First-principles data

## zinc-blende GaAs in F-43m, interstitial Ti, charge +1, spin 3/2, about Td symmetry, nucleus: As with 4 Ga at 2.45 to 2.46 Å, 6.34 Å from the atom with the most spin, mean of 24 alike
PBEsol on HSE06 geometries results
remark: the isotropic part lacks core polarization; in a test radical the isotropic part was over 25% off the all-electron value
isotropic ⁷⁵As hyperfine coupling a: 3.97 MHz
axial ⁷⁵As hyperfine coupling b (A∥ = a + 2b): 0.27 MHz